HfTiSi2 (space group No. 26), [100] axis strained uniaxially by -1.2%
functional: PBEsol
unit-cell parameter a: 3.652 angstrom
unit cell dimension b: 5.115 angstrom
c lattice constant: 6.721 angstrom
ρ: 7.473 g/cc
⟨dNN⟩: 2.513 angstrom
smallest first-neighbour distance of hafnium: 2.611 angstrom

In2PAs (space group P-4m2)
functional: PBE
remark: doubtful: the gap is so narrow that the bands may be crossed or inverted
computed minimum direct band gap: 0.144 eV

Ga3SbPAs (space group No. 156)
functional: PBE
volume: 24.8 Å³ per atom

SnSiO4 (space group No. 3), [010] axis strained uniaxially by -2%
functional: rigid-ion Morse (force field)
volume: 14.5 Å³ per atom

Ba2CaSn3O9 (space group No. 38)
functional: MACE-MPA-0 (machine-learned potential)
remark: without LO-TO splitting
ω_max(Γ): 714 cm-1

4H-carborundum, [1-100] axis strained uniaxially by +1.6%
functional: MACE-MPA-0 (machine-learned potential)
energy relative to the unstrained structure: 3.472 meV per atom
axial stress under uniaxial loading (tensile positive): 6.626 GPa

NiTe2 (space group Pa-3)
functional: LDA
speed of sound (longitudinal, polycrystalline): 4.269 km/s
polycrystalline transverse sound velocity: 2.226 km/s
elastic-constant Debye temperature TD: 269.2 K

Ga2AlNSb2 (space group I-4m2), +1% biaxial strain in the (110) plane
functional: PET-MAD-S 1.6 (machine-learned potential)
energy relative to the unstrained structure: 1.226 meV per atom
mean in-plane stress σ∥ (positive = tensile): 0.903 GPa

AgAuTe (space group No. 63)
functional: PBEsol
longest Au–neighbour distance in the first coordination sphere: 2.951 angstrom

NiAs-type MoN (space group P63/mmc), -1.6% biaxial strain in the (10-10) plane
functional: PET-OMat-S (machine-learned potential)
energy relative to the unstrained structure: 10.81 meV per atom
mean in-plane stress σ∥ (positive = tensile): -10.92 GPa

SnGe2Si3N8 (space group Pm)
functional: LDA
me*: 0.39 m₀

MgZn5Se6 (space group No. 25)
functional: PET-OMAD-S (machine-learned potential)
volume: 23.0 Å³ per atom